Simulation summary

dissociative attachment process e + WBr4 → Br + WBr3⁻ in the gas phase | CCSD(T)//ωB97X-D3(BJ) (remark: not checked against measurements) | thermochemical threshold energy at 0 K 1.09 eV
β-Si3N4(0001) with surface group densities of 6.0 nm⁻² (OH) and 6.0 nm⁻² (NH), bis(acetylacetonato)dioxomolybdenum adsorbed, 1.50 nm² periodic slab model | HSE06-D3(BJ)//r2SCAN+rVV10 (remark: not checked against measurements; the slab has a lower form) | molecular adsorption energy (negative if bound) -1.47 eV
homolytic cleavage of the Cu–F bond in gaseous CuF | PBE0-D3(BJ)//ωB97X-D3(BJ) (remark: not checked against measurements) | bond dissociation energy at 0 K 3.93 eV
InGaZnO4 (amorphous, quench rate = 3 K/ps), O atom (bonded to 1 In and 2 Ga at 1.84 to 2.15 Å), defect-free, melt-quenched sample 5 | r²SCAN (remark: such values missed their lab check; a learned potential made the glass) | quadrupole coupling C_Q of ¹⁷O 1.98 MHz | field-gradient asymmetry η 0.87